Crystal; Space group; Functional; ρ [g/cc]; Formation energy ΔEcp relative to the most competing phases [meV/atom]; Cohesive energy [eV atom⁻¹]; measured
B1 O4 P1; Pc; r2SCAN; 2.82; 7; 5.96; B1 O4 P1 (tetragonal, I-4): density 2.804 g/cm³ (X-ray density, grown by chemical transport)